Calculated properties

TaRu3 [Pm-3m]
functional: DFT-PBEsol
atomic volume: 14.3 Å3/atom

BeSO4 [I-4], -2% uniaxial strain along [110]
functional: DFT-PBEsol
remark: without LO-TO splitting
top zone-centre optical mode: 1095 cm⁻¹